(001)-oriented anatase TiO$_2$ after surface hydroxylation (4.7 × 10¹⁴ terminal OH groups/cm²), Ti atom (in C6H16N2Ti; bonded to 2 N, and to 2 O of the surface) of the adsorbed product of the step O-H* + O-Ti(NEtMe)3* → (O)2Ti(NEtMe)2* + HNEtMe (earlier: Ti(NEtMe)4 binds at O-H and loses NEtMe as HNEtMe), coverage = 0.78/nm2 by PBEsol ΔSCF on r2SCAN+rVV10 geometries (remark: its lab check passed, but had no case like this; the real surface's full reconstruction is left out; the product may have lower forms; less sure for a transition metal in a compound) → core-level Ti 2p3/2 binding-energy shift (relative to the substrate's own line) -1.52 eV